Calculated properties

With DFT-r2SCAN, we obtain for Na2MnIr2S6 (C2/m) a Bader partial charge averaged over Na sites of 0.86 e, a Bader partial charge averaged over Mn sites of 1.34 e, a Bader partial charge averaged over Ir sites of 0.62 e and a Bader partial charge averaged over S sites of -0.72 e.